DFT results

CoSiTi (P-62m), uniaxial strain ε = +2% along [1-100] by PET-OMat-S (machine-learned potential) -> V/N 13 Å³/atom
C2HfMoN2Zr2 (Cm), +0.75% (001) biaxial strain by DFT (PBEsol) -> V/N 12 Å³/atom